At the r2SCAN+rVV10 level, NaAlSe2 in I4/mcm shows a lowest optical vibration at Γ of 75 cm⁻¹ and a highest vibration at Γ, with the longitudinal shift of 413 cm⁻¹.
According to r2SCAN+rVV10, PtZrSe4 in P-3m1 has a lowest optical vibration at Γ of 27 cm⁻¹ and a highest vibration at Γ, with the longitudinal shift of 271 cm⁻¹.
At the r2SCAN+rVV10 level, sulvanite-type Cu<sub>3</sub>NbTe<sub>4</sub> shows a lowest optical vibration at Γ of 65 cm⁻¹ and a top vibration frequency of 265 cm⁻¹.
According to r2SCAN+rVV10, KAgSe in P4/nmm has a lowest optical vibration at Γ of 45 cm⁻¹ and a highest vibration at Γ, with the longitudinal shift of 172 cm⁻¹.
At the r2SCAN+rVV10 level, KCuZrSe<sub>3</sub> in Cmcm shows a lowest optical vibration at Γ of 43 cm⁻¹, a highest vibration at Γ, with the longitudinal shift of 251 cm⁻¹ and a mean frequency of the polar vibrations of 58 cm⁻¹.
According to r2SCAN+rVV10, SrP2O6 in P21/c has a lowest optical vibration at Γ of 48 cm⁻¹ and a highest vibration at Γ, with the longitudinal shift of 1341 cm⁻¹.
According to r2SCAN+rVV10, Ca2CuAlC2 in Ibam has a lowest optical vibration at Γ of 94 cm⁻¹ and a highest vibration at Γ, with the longitudinal shift of 544 cm⁻¹.
According to r2SCAN+rVV10, TlAsTe<sub>2</sub> in R-3m has a lowest optical vibration at Γ of 37 cm⁻¹ and a highest vibration at Γ, with the longitudinal shift of 174 cm⁻¹.
At the r2SCAN+rVV10 level, lithium zinc phosphide (LiZnP) in P6<sub>3</sub>mc shows a lowest optical vibration at Γ of 117 cm⁻¹, a highest vibration at Γ, with the longitudinal shift of 408 cm⁻¹ and a mean frequency of the polar vibrations of 247 cm⁻¹.
According to r2SCAN+rVV10, NaAlTe<sub>2</sub> in I4/mcm has a lowest optical vibration at Γ of 62 cm⁻¹ and a highest vibration at Γ, with the longitudinal shift of 346 cm⁻¹.
At the r2SCAN+rVV10 level, LiSbTe<sub>2</sub> in R-3m shows a lowest optical vibration at Γ of 40 cm⁻¹ and a highest vibration at Γ, with the longitudinal shift of 270 cm⁻¹.
According to r2SCAN+rVV10, rubidium astatide (RbAt) in Fm-3m has a lowest optical vibration at Γ of 74 cm⁻¹ and a highest vibration at Γ, with the longitudinal shift of 93 cm⁻¹.
At the r2SCAN+rVV10 level, Hf<sub>2</sub>N<sub>2</sub>S in P-3m1 shows a lowest optical vibration at Γ of 122 cm⁻¹, a highest vibration at Γ, with the longitudinal shift of 702 cm⁻¹ and a mean frequency of the polar vibrations of 231 cm⁻¹.
At the r2SCAN+rVV10 level, K<sub>2</sub>PdAs<sub>2</sub> in Cmcm shows a lowest optical vibration at Γ of 46 cm⁻¹ and a highest vibration at Γ, with the longitudinal shift of 291 cm⁻¹.
According to r2SCAN+rVV10, K2HfF6 in P-3 has a lowest optical vibration at Γ of 66 cm⁻¹ and a highest vibration at Γ, with the longitudinal shift of 598 cm⁻¹.
According to r2SCAN+rVV10, RbCu2I3 in Cmcm has a lowest optical vibration at Γ of 25 cm⁻¹ and a highest vibration at Γ, with the longitudinal shift of 182 cm⁻¹.
At the r2SCAN+rVV10 level, BaLa2S4 in I-42d shows a lowest optical vibration at Γ of 77 cm⁻¹ and a highest vibration at Γ, with the longitudinal shift of 304 cm⁻¹.
At the r2SCAN+rVV10 level, Li<sub>2</sub>PtSe<sub>3</sub> in C2/m shows a lowest optical vibration at Γ of 68 cm⁻¹ and a highest vibration at Γ, with the longitudinal shift of 368 cm⁻¹.
According to r2SCAN+rVV10, TlNi<sub>2</sub>Se<sub>3</sub> in R-3m has a lowest optical vibration at Γ of 47 cm⁻¹ and a highest vibration at Γ, with the longitudinal shift of 298 cm⁻¹.
At the r2SCAN+rVV10 level, Rb<sub>2</sub>GeBr<sub>2</sub>Cl<sub>2</sub> in Fmm2 shows a lowest optical vibration at Γ of 39 cm⁻¹, a highest vibration at Γ, with the longitudinal shift of 259 cm⁻¹ and a mean frequency of the polar vibrations of 82 cm⁻¹.
At the r2SCAN+rVV10 level, Li<sub>2</sub>Si<sub>7</sub>O<sub>15</sub> in Aem2 shows a lowest optical vibration at Γ of 39 cm⁻¹ and a highest vibration at Γ, with the longitudinal shift of 1284 cm⁻¹.
According to r2SCAN+rVV10, LiCaAs in P6<sub>3</sub>/mmc has a lowest optical vibration at Γ of 77 cm⁻¹ and a top vibration frequency of 458 cm⁻¹.
According to r2SCAN+rVV10, IrICl<sub>2</sub> in C2/m has a lowest optical vibration at Γ of 68 cm⁻¹ and a highest vibration at Γ, with the longitudinal shift of 317 cm⁻¹.
At the r2SCAN+rVV10 level, LiTlCl<sub>4</sub> in I-4 shows a lowest optical vibration at Γ of 56 cm⁻¹, a highest vibration at Γ, with the longitudinal shift of 394 cm⁻¹ and a mean frequency of the polar vibrations of 76 cm⁻¹.